Simulation summary

the Be4B(100) surface in P4/nmm, tetragonal (5.0 Å film) was studied in r2SCAN, where its mean distance to the nearest neighbour equals 1.939 Å, its distance between the film's outermost nuclei equals 3.856 Å and its shortest distance between two atoms equals 1.855 Å.
Sn substituting for In in TiIrRhIn in I-4m2 (1 in 8) was studied in r2SCAN, where its lattice constant a equals 4.202 Å, its lattice constant c equals 7.061 Å, its mean distance from the doped site to its 12 nearest neighbours equals 2.817 Å and its change in volume per atom equals 0.038 %.
Within PBEsol, L12 TmPt3 is found to have a net magnetic moment of 0.48 μB/atom.
chalcopyrite MgSnSb2 was studied in MACE-MPA-0 (machine-learned potential), where its shear modulus (Hill average) equals 11.04 GPa, its Young's modulus (Hill average) equals 30.54 GPa, its elastic constant C11 equals 53.73 GPa, its elastic constant C12 equals 38.18 GPa, its elastic constant C13 equals 39.19 GPa and its elastic constant C33 equals 52.43 GPa.
The point defect Al_Si in langasite-type Ba3Ga3Si2NbO14 (1 in 4) was studied in HSE06, where its calculated widest gap near the Fermi level equals 4.639 eV, its calculated gap between filled and empty levels equals 0.543 eV, its net spin moment of the cell equals 1 μB and its largest spin moment on one atom equals 0.613 μB.
Within r2SCAN, the MoSi2-type Au2Al(101) surface (15.6 Å film) is found to have a mean distance to the nearest neighbour of 2.642 Å and a shortest distance between two atoms of 2.523 Å.
the Pd2Sn3(0001) surface in P6_3/mmc, hexagonal (19.5 Å film) was studied in LDA, where its surface energy equals 1.01 J/m2.
Within r2SCAN, the TiHfNbC3(110) surface in I4mm, tetragonal (4.5 Å film) is found to have a mean distance to the nearest neighbour of 2.147 Å, a distance between the film's outermost nuclei of 2.268 Å and a shortest distance between two atoms of 2.093 Å.
The neutral point defect Va_Ag in SrMg3Ag2 in P6/mmm, hexagonal (36-atom cell) was studied in r2SCAN, where its mean outward shift of the defect site's first shell of neighbours equals -0.015 Å and its largest shift of a host atom equals 0.050 Å.
The neutral point defect Va_Sn in PbSnS2 in P-1, triclinic (32-atom cell, from the pure elements) was studied in SevenNet-0 (machine-learned potential), where its formation energy equals 0.39 eV.
the RbNiBr3(11-20) surface in P6_3/mmc, hexagonal (14.5 Å film) was studied in r2SCAN (remark: not the ground state), where its ionization energy equals 6.06 eV.
the Ca2Rh2Zn(100) surface in C2/c, monoclinic (14.1 Å film) was studied in vdW-DF3-opt2, where its calculated band gap equals 0.00 eV.
A neutral Se-on-Mo antisite (site 2 of 3) in TaMo3S3Se5 in P3m1 (36-atom cell) was studied in rev-vdW-DF2, where its density of states within about 0.4 eV of the Fermi level equals 0.324 states/eV per atom.
Within rev-vdW-DF2, Nb3ON2 in P4/mmm, tetragonal is found to have a density of states within about 0.4 eV of the Fermi level of 0.465 states/eV per atom.
TaNb5Ga2N2 in Amm2, orthorhombic was studied in PET-OMat-S (machine-learned potential), where its transverse speed of sound in a polycrystal equals 2.959 km/s and its elastic Debye temperature equals 401.0 K.
CaLa5 in P4/mmm, tetragonal was studied in MACE-MPA-0 (machine-learned potential) (remark: without LO-TO splitting), where its highest zone-center phonon frequency equals 135 cm-1.
the Hf2PdCu2(100) surface in P4/mbm, tetragonal (6.8 Å film) was studied in HSE06, where its density of states within about 0.2 eV of the Fermi level equals 0.652 states/eV per atom.
The (001) surface of GaO in P41212 (11.2 Å film) was studied in HSEsol, where its calculated band gap equals 0.00 eV.
The neutral point defect Si_Ge in LaIrGe2Si in I4mm, tetragonal (25-atom cell, from the pure elements) was studied in HSE06 (remark: doubtful: it includes the strain energy of another functional's geometry), where its formation energy equals -0.19 eV.
Within HSE06, a sheet of Sb2SeTe2 is found to have an electron affinity of 4.55 eV.
The (010) surface of V4NiGa in Cmmm (12.4 Å film) was studied in LDA, where its density of states within about 0.2 eV of the Fermi level equals 1.198 states/eV per atom.
Within PBEsol, the point defect Pt_Ag in AgMnTiS4 in Imma, orthorhombic (1 in 4) is found to have a substitution energy of 0.10 eV.
the Ni4CuSe8(001) surface in F-43m, cubic (4.9 Å film) was studied in SevenNet-0 (machine-learned potential), where its surface energy equals 0.20 J/m2.
The point defect Ti_Cu in stannite-type Cu2ZnSnS4 (1 in 8) was studied in r2SCAN, where its lattice constant a equals 5.458 Å, its lattice constant c equals 10.93 Å, its mean distance from the doped site to its 4 nearest neighbours equals 2.400 Å and its change in volume per atom equals 2.748 %.